{"compound": "LiCuIn2Se4", "space_group": "I-42m", "method": "HSE06", "maximum phonon frequency at Γ (simulation cell) [cm^-1]": 349.2}